DFT results

Mg2SiGeO6 (space group C2/m)
functional: PBE0-1/3
remark: doubtful: it includes the strain energy of another functional's geometry
alloy formation enthalpy from the Cmcm parent compounds MgSiO3 and MgGeO3: 9.566 meV atom⁻¹